When a sheet of Mo2S3Se [Pmc21] (4 layers) is calculated with rVV10, the cleavage energy is 0.5 J/m².
We ran PBEsol on Ti<sub>15</sub>Te<sub>10</sub>Br<sub>2</sub> [#8] (near pair) and found that its density of states within about 0.4 eV of the Fermi level is 0.756 states/eV per atom and its interaction energy of the pair (negative for attraction) is -0.002 eV.
When a nitrogen atom occupying a phosphorus lattice site (site 1 of 2) in Ga<sub>6</sub>P<sub>5</sub>As [#157] (1-in-15 replacement) is calculated with PET-MAD-S 1.6 (machine-learned potential), the substitution energy is 1.1 eV.
When a neutral silicon vacancy in melilite-type Sr<sub>2</sub>MnSi<sub>2</sub>O<sub>7</sub> (simulation box of 48 atoms) is calculated with r2SCAN, the net spin moment of the cell is 16 μB and the largest spin moment on one atom is 3.414 μB.
We ran PET-OMat-S (machine-learned potential) on Fe<sub>2</sub>As<sub>2</sub>TeSe [#2] and found that its formation energy is -0.3 eV per atom.
We ran SCAN+rVV10 on beta-MoGe<sub>2</sub> and found that its density of states within about 0.2 eV of the Fermi level is 0.157 states/eV per atom and its mean Fermi velocity is 4.213 10⁵ m/s.
When Fe6Co4PtNi [P4mm] is calculated with SevenNet-0 (machine-learned potential) (remark: doubtful: it relaxed to a cell whose proportions differ from the given one's by over 8%), the bulk modulus is 110 GPa.
When BaAl<sub>2</sub>Ge<sub>2</sub> [#139] is calculated with r2SCAN, the density of states within about 0.2 eV of the Fermi level is 0.184 states/eV per atom.
We ran PBEsol on a zinc atom occupying an iron lattice site (site 3 of 4) in Fe<sub>7</sub>Co<sub>5</sub>Pd<sub>2</sub> [#123] (doped with 14.3% zinc) and found that its density of states within about 0.4 eV of the Fermi level is 0.758 states/eV per atom, its spin polarisation near the Fermi level is -57.41 %, its net spin moment of the cell is 25.21 μB and its largest spin moment on one atom is 2.886 μB.
We ran rev-vdW-DF2 on a 2D sheet of TiMnSe<sub>4</sub> [#12] (1L) and found that its density of states within about 0.2 eV of the Fermi level is 0.377 states/eV per atom, its spin polarisation near the Fermi level is -38.93 % and its largest spin moment on one atom is 2.617 μB.
We ran SevenNet-l3i5 (machine-learned potential) on Au<sub>4</sub>ZnGe [#70] (remark: doubtful: it relaxed to a cell whose proportions differ from the given one's by over 8%) and found that its volume is 19 Å³ per atom.
We ran PBEsol+DMFT on Ti2Co3Ni [R-3m] and found that its largest lasting moment of a d shell in the paramagnet is 0.251 μB and its largest instantaneous moment of a d shell is 1.639 μB.
We ran r2SCAN on a vanadium-on-Mn substitution in YMn2O6 [P-31m, trigonal] (1-in-6 replacement) and found that its density of states within about 0.4 eV of the Fermi level is 0.353 states/eV per atom, its spin polarisation near the Fermi level is 97.86 %, its net spin moment of the cell is 13 μB and its largest spin moment on one atom is 2.458 μB.
We ran r2SCAN on a cobalt atom occupying a nickel lattice site (site 2 of 4) in Ni<sub>9</sub>Si<sub>2</sub>Sb [#123] (doped with 11.1% cobalt) and found that its lattice constant a is 3.563 Å, its lattice constant c is 10.48 Å, its mean distance from the doped site to its 12 nearest neighbours is 2.459 Å and its change in volume per atom is -0.276 %.
When the (0001) surface of In2Te [P-3m1] (5.5 Å film) is calculated with LDA, the ionization potential is 4.8 eV.
We ran HSE06 on Mo substituting for Cu in CaCuO2 [P4/mmm] (1 in 8) and found that its substitution energy is -1.9 eV.
When Sn<sub>3</sub>Si<sub>3</sub>N<sub>8</sub> [#44] is calculated with PBEsol, the volume is 11 Å³ per atom.
We ran PBEsol on Ti<sub>2</sub>W<sub>2</sub>C<sub>3</sub> [#12] and found that its volume is 11 Å³ per atom.
When Fe<sub>4</sub>Co [#164] is calculated with PBEsol, the formation energy is 0.0 eV per atom.
When a palladium atom occupying a tin lattice site in Cu<sub>3</sub>Sn [#194] (1-in-6 replacement) is calculated with rMS-RPBEl, the density of states within about 0.4 eV of the Fermi level is 0.300 states/eV per atom.
When a manganese atom occupying an iron lattice site in FeNi<sub>5</sub>P [#123] (1-in-4 replacement) is calculated with PBEsol+DMFT, the largest lasting moment of a d shell in the paramagnet is 3.761 μB and the largest instantaneous moment of a d shell is 3.881 μB.
When Nb<sub>2</sub>V<sub>3</sub>Tl [#38] is calculated with PET-OMat-S (machine-learned potential), the shear modulus (Hill average) is 42.61 GPa, the Young's modulus (Hill average) is 116.7 GPa, the highest zone-centre vibration of the computed cell is 294.1 cm⁻¹, the energy of mixing from V5Tl and Nb5Tl in the Cmmm structure is 67.27 meV/atom, the Poisson's ratio (Hill average) is 0.369 and the longitudinal speed of sound in a polycrystal is 4.781 km/s.
When a (110)-oriented surface of TaAu<sub>5</sub> [#123] (6.2 Å thick film) is calculated with r2SCAN, the density of states within about 0.2 eV of the Fermi level is 0.559 states/eV per atom.
When the (100) surface of MnGaGe [I4/mmm] (7.8 Å film) is calculated with PBEsol, the work function is 4.6 eV.